## α-cristobalite SiO2(101) surface with 4.9 single silanol groups per nm², band of the bend of CH bonded to two C and Hf (mixed with the C-C stretch of CH bonded to two C and Hf; the 3rd highest in wavenumber of 7 such; 3 modes per cell) at the reacting site after the step O-H* + Hf(MeCp)2Me(OMe) → O-Hf(MeCp)Me(OMe)* + MeCpH, cell area 1.6 nm²
r²SCAN+rVV10 results
remark: the product may have lower forms
contribution of the assigned motion to the band: 63 %

## amorphous InGaZnO4 with 6.9 OH per nm², band of the bend of OH bonded to Ga (mixed with the bend of OH bonded to two Zn; the higher in wavenumber of 2 such; one mode per cell) at the reacting site after the step O-HfCl3* + H2O → O-HfCl2(OH)* + HCl (earlier: HfCl4 binds at O-H and loses Cl as HCl), 1.2 nm² cell
r²SCAN+rVV10 results
remark: one small patch, and a learned potential made the glass; other bonds also changed, which the equation doesn't show; the product may have lower forms
contribution of the assigned motion to the band: 52 %

## bare p(2x2) Ge(100) slab with buckled Ge–Ge dimers, band of the rock of CH2 bonded to C and N (mixed with the rock of CH3 bonded to C; N-C stretch of CH3 bonded to N; the higher in wavenumber of 2 such; one mode per cell) at the reacting site after the step Hf(NEtMe)4 → Hf(NEtMe)3* + NEtMe*, cell area 1.3 nm²
r²SCAN+rVV10 results
remark: the product may have lower forms
contribution of the assigned motion to the band: 25 %

## hydroxylated α-Al2O3(0001), with 15.3 bridging OH per nm², band of the bend of OH bonded to two Al (mixed with the Mo-F stretch of F bonded to Mo; the 4th highest in wavenumber of 4 such; one mode per cell) at the reacting site after the step O-H* + MoF6 → O-MoF5* + HF, 1.4 nm² cell
r²SCAN+rVV10 results
remark: the product may have lower forms; less sure, as it couples to atoms that were held
contribution of the assigned motion to the band: 55 %

## β-Si3N4(0001) with surface densities of 6.0 nm⁻² for NH2 and 6.0 nm⁻² for NH, band of the antisymmetric Mo-F stretch of F bonded to Mo (mixed with the motion of the slab's own bonds; 2 modes per cell) at the reacting site after the step N-H* + MoF6 → N-MoF5* + HF, cell area 1.5 nm²
r²SCAN+rVV10 results
remark: other bonds also changed, which the equation doesn't show; the product may have lower forms; less sure, as it couples to atoms that were held
contribution of the assigned motion to the band: 40 %

## 2×1-reconstructed (100) face of silicon with one hydrogen atom chemisorbed on every dimer atom, band of the rock of CH3 bonded to C (mixed with the C-C stretch of CH3 bonded to C; rock of CH2 bonded to C and N; the higher in wavenumber of 2 such; 7 modes per cell) at the reacting site after the step Si-H* + Hf(NEt2)4 → Si-Hf(NEt2)3* + HNEt2, cell area 1.2 nm²
r²SCAN+rVV10 results
remark: the product may have lower forms
contribution of the assigned motion to the band: 50 %

## bare Ir(111), band of the skeletal bend at N bonded to two C and two Ir (mixed with the rock of CH3 bonded to N; the highest in wavenumber of 3 such; one mode per cell) at the reacting site after the step Hf(NMe2)4 → Hf(NMe2)3* + NMe2*, 1.0 nm² cell
r²SCAN+rVV10 results
remark: the product may have lower forms
contribution of the assigned motion to the band: 39 %

## bare (110)-oriented Ta, band of the skeletal bend at CH bonded to two C and two Ta (mixed with the symmetric Ta-C stretch of CH bonded to two C and two Ta; the lower in wavenumber of 2 such; 2 modes per cell) at the reacting site after the step RuCp2 → Ru(C5H5)* + C5H5*, cell area 1.2 nm²
r²SCAN+rVV10 results
remark: the product may have lower forms
contribution of the assigned motion to the band: 53 %

## bare monoclinic HfO2(-111), band of the skeletal bend at N bonded to two C and Hf (mixed with the skeletal bend at Hf bonded to N and six O; the lower in wavenumber of 2 such; one mode per cell) at the reacting site after the step SiMe2(NMe2)2 → SiMe2(NMe2)* + NMe2*, 1.3 nm² cell
r²SCAN+rVV10 results
remark: the product may have lower forms; less sure, as it couples to atoms that were held
contribution of the assigned motion to the band: 36 %